| Compound | System | Functional | Remark | Reaction energy (final less initial state) [eV] |
|---|---|---|---|---|
| a Si dangling bond (backed by two Si and one O) near the interface of HfO2/SiO2 on Si(001) | 0.6 Å into the Si from interface 1, the upper (001) face of Si against SiO2, total charge 0, reaction: Si-H + H′2 → Si-H′ + HH′ | RPBE | one path at one site in one model; the same calculation in HSE06 missed its lab check | -0.52 |
| non-defect Zn-O bond near the interface of a-InGaZn$_4$O$_7$ covered by a-HfO$_2$ | 0.2 Å into the amorphous HfO2 from interface 1, total charge 0, reaction: among the atoms of Zn-O + HF, a step that breaks Zn-O, Zn-O, Hf-O, Hf-F, Hf-O, Hf-O, Hf-F, Hf-O and O-H and forms Ga-O, Hf-O, Hf-O, Hf-O, Hf-F, Hf-F and O-H | DFT (r2SCAN) | one path at one site in one model; not checked against measurements | 0.37 |
| N dangling bond (backed by three Ga) near the interface of SiO$_2$ on the polar faces of GaN | 0.8 Å into the GaN from interface 2, the N face, (000-1), of GaN against SiO2, total charge 0, reaction: N• + H2 → N-H + H | HISS | one path at one site in one model; not checked against measurements | -0.49 |
| non-defect Hf-O bond near the interface of a-InGa$_3$Zn$_2$O$_8$ covered by a-HfO$_2$ | 1.6 Å into the amorphous HfO2 from interface 2, total charge 0, reaction: Hf-O + HF → Hf-F + H-O | HISS | one path at one site in one model; the start was held apart, and is no minimum; not checked against measurements | -1.22 |